First-principles data

1. cubic AlRu [Pm-3m], Sb diffusion by exchange with a vacancy, Al-site substitutional–vacancy pair, vacancy also on the Al site: optB86b-vdW on r2SCAN geometries (remark: not checked against measurements; a structure wasn't relaxed in its final electronic state; the vacancy wasn't relaxed in its final electronic state; in the lowest pair an atom of Ru has filled the Al vacancy and left its own site empty) solute–vacancy binding enthalpy at 0 K (positive when the pair is bound) 0.27 eV